{"formula": "α-cristobalite SiO2(101) with 4.9 single silanols per nm²", "case": "reaction O-Zr(NEtMe)2(OH)* + H2O → O-Zr(NEtMe)(OH)2* + HNEtMe (co-reactant's ligand exchange; following O-H* + Zr(NEtMe)4 → O-Zr(NEtMe)3* + HNEtMe and then O-Zr(NEtMe)3* + H2O → O-Zr(NEtMe)2(OH)* + HNEtMe; the grafted Zr is bonded to one O and one OH of the surface), 1.63 nm² cell", "xc": "HSE06-D3(BJ)//r2SCAN+rVV10", "remark": "not checked against measurements", "reactant adsorption energy (negative if bound) [eV]": -0.84, "energy of the separated products relative to the separated reactants [eV]": -0.66, "reaction energy from isolated reactants to adsorbed products (before desorption) [eV]": -1.55, "gaseous product desorption energy [eV]": 0.89}